Simulation summary

an isolated pair of neutral C and Cs atoms, lowest electronic state found, relative to the separate atoms | scalar-relativistic ωB97M-V (remark: not checked against measurements) | interatomic potential at 0.15 Å: 10719.9 eV | interatomic potential at 0.2 Å: 6191.8 eV | interatomic potential at 0.25 Å: 3833.2 eV | interatomic potential at 0.3 Å: 2527.6 eV | interatomic potential at 0.35 Å: 1763.2 eV | interatomic potential at 0.4 Å: 1279.5 eV